According to rMS-RPBEl, the neutral Cu interstitial in tetragonal Al2NP [P-4m2, no. 115] (32-atom cell) has a mean density of states in a window of roughly ±0.4 eV centred on E_F of 0.070 states/eV per atom.
According to SOGGA, Cd substituting for Cu in stannite Cu2HgSnSe4 [I-42m] (1 in 8) (remark: doubtful: it includes the strain energy of another functional's geometry) has a substitution energy E_sub of -0.12 eV.
According to r²SCAN0, a neutral Y-on-Sc antisite (site 3 of 4) in rhombohedral YSc2GaN4 [R3m, no. 160] (48-atom cell) has a calculated largest eigenvalue gap in the neighborhood of the Fermi level of 2.208 eV and a calculated gap between the highest occupied and lowest unoccupied levels of 2.208 eV.
According to PET-OMat-S (machine-learned potential), La2NiAu2 [C2/m] has a K_0 of 67 GPa.